| formula | space group | case | theory | remark | result |
|---|---|---|---|---|---|
| Mg2Pd3Sn(10-10) slab | P-3m1, No. 164 | t_film = 11.7 Å | MS0 | - | density of states within about 0.2 eV of the Fermi level 0.367 states/eV per atom |
| Li2TeCl6 | P-31m, No. 162 | isolated sheet, 1-layer | HSE06+D3 | - | electron effective mass 1.01 m_e |
| TiV2WN2 | Imm2 | (100) surface, 7.9 Å film | DFT-r2SCAN | - | mean distance to the nearest neighbour 1.953 Å; distance between the film's outermost nuclei 6.655 Å; shortest distance between two atoms 1.869 Å |
| Li2MgNi3H9 | P-3m1, No. 164 | - | mBEEF | doubtful: it includes the strain energy of another functional's geometry | energy of mixing from LiNiH3 and MgNiH3 in the Pm-3m structure -21.52 meV/atom |
| MoPt3 | I4/mmm, No. 139 | - | PET-MAD-S 1.6 (machine-learned potential) | - | volume 15.2 Å³/atom |
| KCr3S5 | C2/m, No. 12 | - | ωB97X | not the ground state | theoretical widest gap near the Fermi level 6.406 eV; theoretical gap between filled and empty levels 6.406 eV; largest spin moment on one atom 3.011 μB |
| delafossite CuAlO2 | R-3m, No. 166 | H_O center, site fraction 1/14 | DFT-PBEsol | - | substitution energy 5.88 eV |
| RuO2 | P4_2/mnm, No. 136 | P_Ru center, 6.25% P doping | DFT-HSE06 | - | density of states within about 0.4 eV of the Fermi level 0.220 states/eV per atom |